DFT results

r²SCAN+rVV10 predicts that LiClF2 (R-3m) has a ρ_calc of 2.54 g/cm³, a formation energy with respect to competing phases of 107 meV per atom and a crystal binding energy relative to isolated atoms of 2.95 eV/atom. r²SCAN predicts that CaPt5 (#191) has a ρ_calc of 15.50 g/cm³, a formation energy with respect to competing phases of -27 meV per atom, a crystal binding energy relative to isolated atoms of 5.67 eV/atom and an electronic DOS g(E_F) of 0.52 per eV per atom.